DFT (r2SCAN) run on Pt₄Si (P4/nmm), (100)-oriented surface, 3.9 Å film finished: mean nearest-neighbour distance = 2.436 Å, extent of the slab's atomic coordinates along the surface normal = 2.734 Å, min. internuclear distance = 2.381 Å
r²SCAN+D3(BJ) run on PtSn₄S₁₀ (C2/m), 2D sheet, 2 layers finished: mean nearest-neighbour distance = 2.503 Å, separation of the outermost nuclei along the surface normal = 8.898 Å, average layer-to-layer distance = 5.870 Å
DFT (PBEsol) run on Co2PtPd (P4/nmm), (100) surface, 5.3 Å film finished: mean nearest-neighbour distance = 2.394 Å, extent of the slab's atomic coordinates along the surface normal = 4.079 Å, min. internuclear distance = 2.181 Å
DFT (PBEsol) run on CuNi (Pnma), (100)-oriented surface, 3.5 Å film finished: mean nearest-neighbour distance = 2.374 Å, extent of the slab's atomic coordinates along the surface normal = 2.041 Å, min. internuclear distance = 2.334 Å
hybrid DFT (HSE06) run on RbCsBr₂F₂ (I4mm), (100)-oriented surface, 6.2 Å film finished: mean nearest-neighbour distance = 2.475 Å, extent of the slab's atomic coordinates along the surface normal = 4.964 Å, min. internuclear distance = 2.331 Å
DFT (PBEsol) run on U2N3 (P-3m1), (0001) surface, 5.7 Å film finished: mean nearest-neighbour distance = 2.273 Å, extent of the slab's atomic coordinates along the surface normal = 4.011 Å, min. internuclear distance = 2.217 Å
DFT (r2SCAN) run on BaCrS2 (P4/nmm), (001) surface, 9.0 Å film finished: mean nearest-neighbour distance = 2.631 Å, extent of the slab's atomic coordinates along the surface normal = 6.365 Å, min. internuclear distance = 2.399 Å
DFT (PBEsol) run on dihafnium silicide, (100) thin film, about 10 Å thick, with Nb for the outermost Hf finished: mean nearest-neighbour distance = 2.650 Å, separation of the outermost nuclei along the surface normal = 7.766 Å, nearest-neighbour separation between a substitutional atom and the host film = 2.582 Å
DFT (r2SCAN) run on rock-salt ScAs (Fm-3m), (001) surface, 8.1 Å film finished: mean nearest-neighbour distance = 2.690 Å, extent of the slab's atomic coordinates along the surface normal = 5.623 Å, min. internuclear distance = 2.638 Å
hybrid DFT (HSE06) run on Hg₂Cd₃SeTe₄ (R3m), (112̄0)-oriented surface, 6.8 Å film finished: mean nearest-neighbour distance = 2.738 Å, extent of the slab's atomic coordinates along the surface normal = 5.050 Å, min. internuclear distance = 2.598 Å
DFT (PBEsol) run on Ni3InAl2, (110) film, about 8 Å thick (on the ordered crystal's own axes), with Ga for the outermost Al finished: mean nearest-neighbour distance = 2.446 Å, separation of the outermost nuclei along the surface normal = 6.743 Å, nearest-neighbour separation between a substitutional atom and the host film = 2.444 Å
hybrid DFT (HSE06) run on Sr2GeNAs (P21/m), (010) surface, 7.9 Å film finished: mean nearest-neighbour distance = 2.233 Å, extent of the slab's atomic coordinates along the surface normal = 6.970 Å, min. internuclear distance = 1.747 Å
DFT (r2SCAN) run on Y7Pt2Se2 (Imm2), (010) surface, 22.6 Å film finished: mean nearest-neighbour distance = 2.872 Å, extent of the slab's atomic coordinates along the surface normal = 21.63 Å, min. internuclear distance = 2.692 Å
DFT (PBEsol) run on Pb3S2I2, (110) film, about 12 Å thick (on the ordered crystal's own axes), with Sn for the outermost Pb finished: mean nearest-neighbour distance = 2.791 Å, separation of the outermost nuclei along the surface normal = 10.35 Å, nearest-neighbour separation between a substitutional atom and the host film = 2.500 Å
DFT (r2SCAN) run on In₃Pd₂PtY₃ (P6̄2m), (101̄0)-oriented surface, 19.7 Å film finished: mean nearest-neighbour distance = 2.848 Å, extent of the slab's atomic coordinates along the surface normal = 18.11 Å, min. internuclear distance = 2.774 Å
DFT (PBEsol) run on LaCrSe3 (Pnma), (010) surface, 5.9 Å film finished: mean nearest-neighbour distance = 2.510 Å, extent of the slab's atomic coordinates along the surface normal = 5.783 Å, min. internuclear distance = 2.358 Å